r2SCAN meta-GGA run on HfCu₂Ba₂S₅ in C2/m, No. 12 finished: cell volume per atom = 22.2 Å³ per atom